Formula; Space group; Functional; Theoretical band-gap energy [eV]
C₃Te₈; P-1, No. 2; HSE06+D3; 1.12
FeNi₃; I4/mmm, No. 139; HSEsol; 0.00